Calculated properties

compound & space group & system & method & remark & result \\
\hline
Rh$_2$Pt(100) & I4/mmm & t$_{film}$ = 4.1 Å & r2SCAN+SOC & - & average DOS within approximately ±0.2 eV of the Fermi level 1.770 states/eV per atom \\
Sc$_5$In$_4$Ga(110) & P4/mmm & t$_{film}$ = 9.0 Å & DFT-PBEsol & - & average DOS within approximately ±0.2 eV of the Fermi level 0.952 states/eV per atom \\
Sc$_5$SbTe$_4$ & I4/m & - & HISS & - & average DOS within approximately ±0.2 eV of the Fermi level 0.517 states/eV per atom \\
Cd5HgO6 & C2/m & (010) surface, 10.0 Å film & DFT-PBEsol & - & average DOS within approximately ±0.2 eV of the Fermi level 0.230 states/eV per atom \\
AgCu$_2$ & - & (11$\bar{2}$0) thin film, slab thickness ca. 8 Å, Miller indices {211} in the underlying cubic lattice, Rh substitution at the outermost Ag positions & DFT (r2SCAN) & doubtful & average DOS within approximately ±0.2 eV of the Fermi level 0.359 states/eV per atom \\
Ti3Fe2Ga & P4/mmm & (101) surface, 8.3 Å film & DFT-PBEsol & - & average DOS within approximately ±0.2 eV of the Fermi level 0.796 states/eV per atom \\
Au$_5$Zn$_4$Al(110) & P4/mmm & t$_{film}$ = 8.9 Å & hybrid DFT (HSE06) & - & average DOS within approximately ±0.2 eV of the Fermi level 0.225 states/eV per atom \\
CrAl & Imma & (110) surface, 3.7 Å film & DFT-PBEsol & - & average DOS within approximately ±0.2 eV of the Fermi level 0.842 states/eV per atom \\
Ti$_4$NbCN$_4$ & I4/mmm & - & DFT-PBEsol & - & average DOS within approximately ±0.2 eV of the Fermi level 0.401 states/eV per atom; isotropic shear modulus μ (Hill approximation) 202.9 GPa; Young's modulus (Voigt–Reuss–Hill average) 497.4 GPa; elastic tensor component C$_{11}$ 556.0 GPa; elastic tensor component C$_{12}$ 215.7 GPa; elastic tensor component C$_{13}$ 130.6 GPa \\
CsCl-type uranium monoantimonide(110) & - & t$_{film}$ = 7.8 Å & rVV10 & - & average DOS within approximately ±0.2 eV of the Fermi level 1.712 states/eV per atom; spin polarisation of the electronic states near the Fermi level 81.86 %; max. atomic spin moment m$_s$ 2.713 μB \\
fluorite-type PtSn$_2$ & - & - & DFT (LDA) & - & average DOS within approximately ±0.2 eV of the Fermi level 0.355 states/eV per atom; mean Fermi speed 8.810 10⁵ m/s \\
Fe$_3$Pt & - & (100) thin film, about 7 Å thick, with molybdenum in place of the outermost iron & DFT-PBEsol & - & average DOS within approximately ±0.2 eV of the Fermi level 1.130 states/eV per atom; spin polarisation of the electronic states near the Fermi level -8.30 %; max. atomic spin moment m$_s$ 2.559 μB \\
Ta2WN3 & P-6m2 & (11-20) surface, 7.3 Å film & r2SCAN+SOC & - & average DOS within approximately ±0.2 eV of the Fermi level 0.416 states/eV per atom \\
Pt$_7$Ag$_5$(001) & C2/m & t$_{film}$ = 13.7 Å & DFT-PBEsol & - & average DOS within approximately ±0.2 eV of the Fermi level 0.628 states/eV per atom \\
Au$_5$Zn$_2$Ga$_2$ & - & (001) thin film, ~10 Å thick, indexed on the ordered crystal's axes, outermost Au replaced by Ag & DFT (r2SCAN) & - & average DOS within approximately ±0.2 eV of the Fermi level 0.237 states/eV per atom \\
PtPd$_5$(010) & C2/m & t$_{film}$ = 4.1 Å & optB86b-vdW & - & average DOS within approximately ±0.2 eV of the Fermi level 2.812 states/eV per atom \\
Hf$_2$Nb$_3$TiC$_6$(100) & C2/m & t$_{film}$ = 9.5 Å & DFT (r2SCAN) & doubtful & average DOS within approximately ±0.2 eV of the Fermi level 0.426 states/eV per atom \\
WSi$_3$C$_4$(010) & Cm & t$_{film}$ = 4.6 Å & DFT-PBEsol & - & average DOS within approximately ±0.2 eV of the Fermi level 0.164 states/eV per atom \\
Mn3Co2 & C2/c & - & DFT (r2SCAN) & - & average DOS within approximately ±0.2 eV of the Fermi level 1.295 states/eV per atom; isotropic shear modulus μ (Hill approximation) 156.0 GPa; Young's modulus (Voigt–Reuss–Hill average) 400.1 GPa; isotropic Poisson ratio (VRH) 0.283; longitudinal acoustic velocity (polycrystalline average) 7.460 km/s; polycrystalline shear wave velocity 4.106 km/s \\
Ag$_2$GaAl$_6$(100) & C2/m & t$_{film}$ = 16.9 Å & WC & - & average DOS within approximately ±0.2 eV of the Fermi level 0.446 states/eV per atom \\
La$_3$ZnAl$_3$Si$_2$ & P$\bar{6}$2m & - & hybrid DFT (HSE06) & - & average DOS within approximately ±0.2 eV of the Fermi level 0.282 states/eV per atom \\
Cu$_3$Ge (tricopper germanide) & I4/mmm & - & DFT-PBEsol & - & average DOS within approximately ±0.2 eV of the Fermi level 0.261 states/eV per atom; mean Fermi speed 8.470 10⁵ m/s \\
Y2Sc4Sn3O2 & I4/mmm & (101) surface, 12.8 Å film & vdW-DF2 & - & average DOS within approximately ±0.2 eV of the Fermi level 0.690 states/eV per atom \\
Sc2Rh4Pt2B & I4/mmm & - & HISS & - & average DOS within approximately ±0.2 eV of the Fermi level 0.534 states/eV per atom \\